Computed values

formula	symmetry	case	method	result	experiment
In2NAs	P3m1, no. 156	biaxially strained by +3% in the (10-10) plane, cell otherwise fixed	TM	density of states N(E) averaged over approximately EF ± 0.2 eV 0.201 states/eV per atom; mean magnitude of the group velocity on the Fermi surface 3.493 10⁵ m/s	-
CaYGe2	Amm2, no. 38	keeping the CaYSi2 lattice	TPSS	density of states N(E) averaged over approximately EF ± 0.2 eV 0.529 states/eV per atom; mean magnitude of the group velocity on the Fermi surface 3.791 10⁵ m/s	-
La4Pd2Zn2BC	I4/mmm, no. 139	+2.4% uniaxial deformation along [100], cell otherwise fixed	MS0	density of states N(E) averaged over approximately EF ± 0.2 eV 0.578 states/eV per atom	-
MgCoGa	I4mm	-	LDA	density of states N(E) averaged over approximately EF ± 0.2 eV 0.545 states/eV per atom; mean magnitude of the group velocity on the Fermi surface 3.562 10⁵ m/s; spin polarisation of the electronic states near the Fermi level 22.26 %; max. atomic spin moment ms 0.404 μB	-
B2 LaAg	-	-	BEEF-vdW	density of states N(E) averaged over approximately EF ± 0.2 eV 1.175 states/eV per atom; mean magnitude of the group velocity on the Fermi surface 4.066 10⁵ m/s; free-carrier plasma energy averaged over all directions 4.573 eV; orientation-averaged ρλ product 11.90 10⁻¹⁶ Ω m²	-
MgHfPt2	Fm-3m	-	WC	density of states N(E) averaged over approximately EF ± 0.2 eV 0.472 states/eV per atom; mean magnitude of the group velocity on the Fermi surface 7.901 10⁵ m/s	-
Mg3Y2La	P4/mmm	-	rMS-RPBEl	density of states N(E) averaged over approximately EF ± 0.2 eV 1.227 states/eV per atom	-
TaWMoN3	R3	-	vdW-DF-cx	density of states N(E) averaged over approximately EF ± 0.2 eV 0.489 states/eV per atom	-
MnCoNi4	Pmm2	-	LDA	density of states N(E) averaged over approximately EF ± 0.2 eV 1.672 states/eV per atom; spin polarisation of the electronic states near the Fermi level -20.33 %; max. atomic spin moment ms 2.568 μB	-
B2 RhGa	Pm-3m	-	LDA	density of states N(E) averaged over approximately EF ± 0.2 eV 0.394 states/eV per atom; mean magnitude of the group velocity on the Fermi surface 4.720 10⁵ m/s	-
rhombohedral vanadium sesquioxide	-	ε_[0001] = +2.4%, uniaxial	r2SCAN+rVV10	density of states N(E) averaged over approximately EF ± 0.2 eV 0.498 states/eV per atom; spin polarisation of the electronic states near the Fermi level 100 %; max. atomic spin moment ms 1.659 μB	unstrained V2O3 (R-3c): ordered moment 1.2 μB (for V)
CaAuLiGe2	I-4m2, no. 119	-	HSE06	density of states N(E) averaged over approximately EF ± 0.2 eV 0.267 states/eV per atom	-
Ti6In2N	P-3m1	on the lattice of Ti6Al2N	vdW-DF2	density of states N(E) averaged over approximately EF ± 0.2 eV 1.161 states/eV per atom	-
ordered Al0.5Ga0.5NbSb	P-4m2, no. 115	-	mBEEF	density of states N(E) averaged over approximately EF ± 0.2 eV 0.485 states/eV per atom	-
SrMn2Bi2	I4/mmm	at 0.5 GPa	SOGGA	density of states N(E) averaged over approximately EF ± 0.2 eV 0.205 states/eV per atom; max. atomic spin moment ms 3.619 μB	-
Sr2Fe2OS2Cl2	I4/mmm	+2% uniaxial strain along [001]	r2SCAN+SOC	density of states N(E) averaged over approximately EF ± 0.2 eV 0.314 states/eV per atom; max. atomic spin moment ms 3.575 μB; largest absolute orbital contribution to an atom's magnetic moment 0.041 μB	-